Calculated properties

With r²SCAN, we obtain for a neutral Mg monovacancy (site 1 of 3) in Mg6VFeO8 (P4/mmm) (32-site supercell) (remark: doubtful: the cells may differ in a second way, such as a distortion that only some of them made, so their differences needn't come from the stated change) a density of states within about 0.4 eV of the Fermi energy of 0.256 states/eV per atom, an electron spin polarization in an energy window around EF of 30.18 %, a net spin magnetisation per cell of 13.2 μB and a maximum local spin moment of 3.655 μB.

Calculations on a (101)-oriented SrCo2Sb2 surface (I4/mmm) (4.0 Å thin film) with PBEsol yield a specific surface energy of 0.89 J/m2.